Computed values

| Crystal | System | Theory | Remark | ¹⁷O quadrupole coupling constant (C_Q) [MHz] | Quadrupole asymmetry parameter η |
|---|---|---|---|---|---|
| amorphous InGaZnO4 of low density (4.75 g/cm³) | O atom (bonded to 2 Ga and 1 Zn at 1.83 to 1.99 Å) (the higher in coupling of 2 such), defect-free, quenched sample 4 | r²SCAN | such values missed their lab check; a learned potential made the glass | 5.17 | 0.82 |